Computed values

## Ca6MnN5 [P6_3/mcm]
r2SCAN results
shortest Mn–N distance: 1.77 Å
shortest Ca–N distance: 2.40 Å

## YbCu2Si2 [I4/mmm]
r2SCAN results
distance between nearest silicon atoms: 2.33 Å
shortest Cu–Si distance: 2.37 Å
shortest Yb–Si distance: 3.03 Å

## sodium trithiophosphate [Cmc2_1]
r2SCAN results
shortest P–O distance: 1.53 Å
shortest P–S distance: 2.04 Å
shortest Na–O distance: 2.26 Å

## FeSbSe [P2_1/c]
r2SCAN results
shortest Fe–Se distance: 2.32 Å
shortest Fe–Sb distance: 2.56 Å

## LiSr2(CN2)Br3 [Fd-3m]
r2SCAN results
shortest C–N distance: 1.22 Å
shortest Sr–N distance: 2.57 Å
shortest Li–Br distance: 2.79 Å

## BaGd2NiO5 [Immm]
r2SCAN+U results
shortest Ni–O distance: 1.90 Å
shortest Gd–O distance: 2.29 Å
shortest Ba–O distance: 2.91 Å

## PbHo2S4 [Pnma]
r2SCAN results
shortest Ho–S distance: 2.67 Å
shortest Pb–S distance: 2.96 Å

## K2AgNbS4 [Fddd]
r2SCAN+rVV10 results
shortest Nb–S distance: 2.29 Å
shortest Ag–S distance: 2.54 Å
shortest K–S distance: 3.31 Å

## Ca4ZnO5 [I4]
r2SCAN results
shortest Zn–O distance: 2.05 Å
shortest Ca–O distance: 2.32 Å

## Ge4Te3Se [P2/c]
r2SCAN+rVV10 results
shortest Ge–Se distance: 2.59 Å
shortest Ge–Te distance: 2.78 Å

## CoGeS [P21/c]
r2SCAN results
shortest Co–S distance: 2.18 Å
shortest Co–Ge distance: 2.39 Å

## Sc(TeO3)F [Pnna]
r2SCAN results
shortest Te–O distance: 1.86 Å
shortest Sc–F distance: 2.02 Å
shortest Sc–O distance: 2.03 Å